Calculated properties

[HSE06@PBE] 2H-SSeW (P6_3mc, No. 186), atomically thin sheet, 2 ML (remark: doubtful): IP = 4.51 eV
[DFT (PBE)] (001) Ni3Sn4 surface (C2/m, No. 12), 14.9 Å thin film (remark: doubtful: it includes the strain energy of another functional's geometry): E_surf = 1.00 J/m^2
[r2SCAN+rVV10] (100) AuCoSi2 surface (Pmn2_1, No. 31), 5.2 Å thin film: E_surf = 1.68 J/m^2
[rev-vdW-DF2] Mo3Se3Te5Ti (P3m1, No. 156), Se-site Br (site 3 of 3), 1-in-9 replacement: substitutional energy = 0.51 eV
[DFT (PBE)] CoGe3Pd2Ti3 (Amm2, No. 38): DOS within ~0.2 eV of E_F = 0.780 states/eV per atom, G_VRH = 65.13 GPa, E_Hill = 171.3 GPa
[PET-MAD-S 1.6 (machine-learned potential)] H4HfV2 (I4_1/a, No. 88): atomic volume = 7.9 Å3/atom
[r2SCAN+D3(BJ)] Pt2Se3Te3Zr (Cm, No. 8): atomic volume = 25.2 Å3/atom
[r2SCAN+rVV10] PdSeTe (P3m1, No. 156), Se-site I, 1-in-9 replacement: DOS within ~0.4 eV of E_F = 0.421 states/eV per atom